Calculated properties

cubic Li-Yb-In compound Li<sub>2</sub>YbIn (Fm-3m) by DFT-r2SCAN (remark: the magnetic order is undecided) → maximum on-site magnetic moment 0.24 Bohr magnetons, μ<sub>0M</sub> 0.00 T, absolute value of the spin polarization at E<sub>F</sub> 0.0 %, E(lowest non-FM order) − E(FM) -2 meV per magnetic atom
Ba2N2Cl (C2/c) by r2SCAN+rVV10 → maximum on-site magnetic moment 0.04 Bohr magnetons, μ<sub>0M</sub> 0.02 T, absolute value of the spin polarization at E<sub>F</sub> 51 %
orthorhombic LiMnS<sub>2</sub> (lithium manganese sulfide) (Pmmn) by DFT-r2SCAN → maximum on-site magnetic moment 3.56 Bohr magnetons, μ<sub>0M</sub> 0.00 T, E(lowest non-FM order) − E(FM) -68 meV per magnetic atom
rhombohedral VNi<sub>2</sub>P<sub>2</sub> (vanadium nickel phosphide) (R-3m) by DFT-r2SCAN → maximum on-site magnetic moment 1.44 Bohr magnetons, μ<sub>0M</sub> 0.27 T, absolute value of the spin polarization at E<sub>F</sub> 49 %, E(lowest non-FM order) − E(FM) 10 meV per magnetic atom
CaMn2Pt3 (P6/mmm) by DFT-r2SCAN → maximum on-site magnetic moment 3.95 Bohr magnetons, μ<sub>0M</sub> 0.00 T, absolute value of the spin polarization at E<sub>F</sub> 0.0 %, E(lowest non-FM order) − E(FM) -14 meV per magnetic atom
tetragonal K<sub>2</sub>NiF<sub>5</sub> (potassium nickel fluoride) (P4/mmm) by r2SCAN+U → maximum on-site magnetic moment 0.91 Bohr magnetons, μ<sub>0M</sub> 0.00 T, E(lowest non-FM order) − E(FM) -81 meV per magnetic atom
tetragonal Sr<sub>2</sub>TaO<sub>4</sub> (strontium tantalum oxide) (I4/mmm) by r2SCAN+rVV10 → maximum on-site magnetic moment 0.18 Bohr magnetons, μ<sub>0M</sub> 0.00 T, absolute value of the spin polarization at E<sub>F</sub> 0.0 %, E(lowest non-FM order) − E(FM) -11 meV per magnetic atom
monoclinic Ca<sub>2</sub>Fe<sub>2</sub>N<sub>3</sub> (calcium iron nitride) (C2/m) by DFT-r2SCAN → maximum on-site magnetic moment 2.84 Bohr magnetons, μ<sub>0M</sub> 0.00 T, E(lowest non-FM order) − E(FM) -519 meV per magnetic atom
tetragonal Hf-Hg compound HfHg (P4/mmm) by DFT-r2SCAN → maximum on-site magnetic moment 0.38 Bohr magnetons, μ<sub>0M</sub> 0.16 T, absolute value of the spin polarization at E<sub>F</sub> 26 %, E(lowest non-FM order) − E(FM) 7 meV per magnetic atom
cubic Sc-V-Pt compound ScVPt<sub>6</sub> (Fm-3m) by DFT-r2SCAN → maximum on-site magnetic moment 1.67 Bohr magnetons, μ<sub>0M</sub> 0.11 T, absolute value of the spin polarization at E<sub>F</sub> 44 %, E(lowest non-FM order) − E(FM) 68 meV per magnetic atom
tetragonal Fe-Pt-Cu compound Fe<sub>2</sub>PtCu (P4/mmm) by DFT-r2SCAN → maximum on-site magnetic moment 3.11 Bohr magnetons, μ<sub>0M</sub> 1.43 T, absolute value of the spin polarization at E<sub>F</sub> 45 %, E(lowest non-FM order) − E(FM) 71 meV per magnetic atom
triclinic Br2 Co1 O3 Sb2 (P-1) by r2SCAN+rVV10 → maximum on-site magnetic moment 2.48 Bohr magnetons, μ<sub>0M</sub> 0.00 T, E(lowest non-FM order) − E(FM) -8 meV per magnetic atom
cubic Yb-Ir compound YbIr (Pm-3m) by DFT-r2SCAN (remark: the magnetic order is undecided) → maximum on-site magnetic moment 0.63 Bohr magnetons, μ<sub>0M</sub> 0.20 T, absolute value of the spin polarization at E<sub>F</sub> 78 %, E(lowest non-FM order) − E(FM) 3 meV per magnetic atom
trigonal Co1 Ge2 H6 Mg6 (P-3m1) by DFT-r2SCAN (remark: the magnetic order is undecided) → maximum on-site magnetic moment 0.55 Bohr magnetons, μ<sub>0M</sub> 0.05 T, absolute value of the spin polarization at E<sub>F</sub> 8 %, E(lowest non-FM order) − E(FM) 3 meV per magnetic atom
C15 ZrZn<sub>2</sub> by DFT-PBEsol → maximum on-site magnetic moment 0.48 Bohr magnetons, μ<sub>0M</sub> 0.19 T, absolute value of the spin polarization at E<sub>F</sub> 52 %, E(lowest non-FM order) − E(FM) 19 meV per magnetic atom; vs lab value: saturation magnetisation = 0.04 T
hexagonal LiMnSb (lithium manganese antimonide) (P6<sub>3</sub>mc) by r2SCAN+rVV10 → maximum on-site magnetic moment 4.18 Bohr magnetons, μ<sub>0M</sub> 0.00 T, E(lowest non-FM order) − E(FM) -141 meV per magnetic atom